low-density non-crystalline InGaZnO4 (mass density 4.75 g/cm³), Ga atom (bonded to 4 O at 1.82 to 1.85 Å), defect-free, quenched sample 2 by LAK on r2SCAN geometries (remark: such values missed their lab check; a learned potential made the glass) → quadrupole coupling C_Q of ⁷¹Ga 10.7 MHz